Zn₂Pd₂MgSr in P3̄m1, No. 164 by r2SCAN+SOC -> ΔEf -0.5 eV/atom